DFT results

formula, system, method, remark, silicon 2p3/2 ionisation energy referred to the adsorbate-free surface's vacuum level after calibration against a single measured line [eV], Si 2p3/2 core-level shift with respect to the substrate line [eV]
"bare Si(111), with adatoms and rest atoms (2×2)", "surface Si atom (bonded to 3 Si, and to Hf of the adsorbate; 0.3 Å above the adsorbate-free surface's top heavy atom) beside reacted HfCl4 (split into Cl3Hf (on Si) and Cl (on Si)), adsorption density 0.65 nm⁻²", HSE06 ΔSCF on r²SCAN+rVV10 geometries, "its lab check passed, but had no case like this; the real surface's full reconstruction is left out; other products may be lower", 104.56, 0.46